DFT-r2SCAN gives HgK2SiS4 in I-42m, no. 121 a calculated density of 3.201 g cm⁻³, a mean nearest-neighbour (NN) spacing of 2.423 angstrom, a unit-cell parameter a of 5.594 angstrom, a c-axis lattice parameter of 14.43 angstrom and a mean bond length between the K site and its 4 nearest neighbours of 3.043 angstrom.

DFT-r2SCAN gives Nb3As in Pm-3n, no. 223 a calculated density of 8.725 g cm⁻³, a mean nearest-neighbour (NN) spacing of 2.638 angstrom, a unit-cell parameter a of 5.125 angstrom and a mean bond length between the Nb site and its 14 nearest neighbours of 2.978 angstrom.